With Stillinger-Weber (force field), we obtain for a sheet of MoSeTe (+1.5% uniaxial strain along a shortest lattice vector) (remark: without LO-TO splitting) a highest optical phonon frequency at Γ of 379 cm^-1.